First-principles data

HSE06 hybrid DFT run on CdZrF₆ (space group P-31c) finished: calculated band gap = 8.0 eV
DFT-LDA run on C₈H₁₈N₂Te₄ (space group C2/m), (100) plane strained biaxially by -1.5% finished: calculated band gap = 0.7 eV
HSE06 hybrid DFT run on Ca₂MnSe₃ (space group Cmcm), ferromagnetic order finished: calculated band gap = 2.1 eV
r2SCAN meta-GGA run on Fe₃Co₄Si₂ (space group P-3m1) finished: calculated band gap = 0.0 eV
DFT (PBEsol) run on Zn4ScAlO7 (space group P63/mmc) finished: calculated band gap = 1.8 eV
DFT (PBEsol) run on Rb₂AgCl (space group Cmcm) finished: calculated band gap = 0.0 eV
r²SCANh+SOC run on SiS₂ (space group P2₁/c), lattice fixed to that of GeS₂ finished: calculated band gap = 3.9 eV
HSE06 hybrid DFT run on Rb₂CaSn₂Se₄ (space group C2/m) finished: calculated band gap = 1.2 eV
WC run on In₂Se (space group C2/m), (100) plane strained biaxially by +2.4% finished: calculated band gap = 0.0 eV
r2SCAN meta-GGA run on PbO₂ (space group Pnma), (010) plane strained biaxially by +1.5% finished: calculated band gap = 0.0 eV; vs experiment: unstrained PbO2 (β, P42/mnm): optical gap = 1.7 eV
r²SCAN0 run on CaB₂F₈ (space group P-3m1), (0001) plane strained biaxially by +0.8% finished: calculated band gap = 11.5 eV
HSE06 hybrid DFT run on YBi₃Mo₄N₁₂ (space group C2) finished: calculated band gap = 1.8 eV
HSE06+D3 run on Hf₄O₄TeS₃ (space group I4mm), I4mm ordered phase, 43% dissimilar pairs finished: calculated band gap = 2.1 eV
DFT (PBEsol) run on YNiGe (space group P6₃/mmc) finished: calculated band gap = 0.0 eV
r²SCAN+D3(BJ) run on H4Hg2As2BrCl (space group Pmm2) finished: calculated band gap = 2.3 eV
MS-PBEl run on Ba₂IrCuAl₄ (space group Amm2) finished: calculated band gap = 0.0 eV
HSEsol run on Ni₃Sb₂ (space group Ibam) finished: calculated band gap = 0.0 eV
PBEsol+DMFT run on Nb2MnIn (space group P4/mmm), -1% biaxial strain in the (001) plane finished: calculated band gap = 0.0 eV
DD-RSH-CAM run on CBr3F (space group Pnma), at 3 GPa finished: calculated band gap = 6.0 eV
HSEsol run on Zr2TiV6Mn3 (space group Immm), +1% uniaxial strain along [001], other dimensions held finished: calculated band gap = 0.0 eV
r2SCAN meta-GGA run on LaAgC (space group P4/nmm) finished: calculated band gap = 0.0 eV
AM05 run on ordered Pb₂SnSe₂.₅Te₀.₅ (space group P3m1), strained +3.6% in shear between [1-100] and [11-20] finished: calculated band gap = 0.0 eV
HISS run on CoPd (space group P4/nmm) finished: calculated band gap = 0.0 eV; vs experiment: Pd0.5Co0.5 (alloy): band gap = 0 eV (metallic, no gap)
r2SCAN meta-GGA run on Pb2GeO4 (space group P21/c) finished: calculated band gap = 3.1 eV